First-principles data

| Compound | Space group | Case | Theory | Result |
|---|---|---|---|---|
| Ga₂AlN₃ (gallium aluminum nitride) | P3m1, trigonal | - | DFT-PBEsol | cell volume per atom 11.1 Å^3/atom |
| ZrNbCN | P4mm, tetragonal | biaxially strained by -1.5% in the (001) plane | DFT-PBE | DOS within ~0.4 eV of EF 0.369 states/eV per atom; ⟨σ∥⟩ (tension positive) -10.47 GPa |